{"compound": "As-substituted InGaZnO4 (R3m, 11.1% of the Zn sublattice, 1.4×10²¹ cm⁻³)", "system": "crystal with Ga and Zn in separate layers, periodic array of neutral dopants, at the undoped r2SCAN lattice, site symmetry 1, no spin-orbit coupling", "method": "TASK on r²SCAN geometries", "remark": "the same calculation in HSE06 missed its lab check; another form is close in energy, and other methods may prefer it", "computed change in the band gap (undoped host with as many electrons in jellium) [eV]": -0.034, "rise of the absorption edge (undoped host with as many electrons in jellium) [eV]": 1.244, "optical effective mass (undoped host with as many electrons in jellium) [m_e]": 0.473, "unscreened plasma energy (undoped host with as many electrons in jellium) [eV]": 1.99}
{"compound": "rutile GeO2 (P42/mnm) doped with Sb on 4.17% of the Ge sites (1.5×10²¹ cm⁻³)", "system": "periodic array of neutral dopants, at the undoped r2SCAN lattice, no spin-orbit coupling", "method": "HSE06 on r²SCAN geometries", "remark": "this method missed its lab check", "computed change in the band gap (undoped host with as many electrons in jellium) [eV]": -0.132, "rise of the absorption edge (undoped host with as many electrons in jellium) [eV]": 1.462, "optical effective mass (undoped host with as many electrons in jellium) [m_e]": 0.455, "unscreened plasma energy (undoped host with as many electrons in jellium) [eV]": 2.13}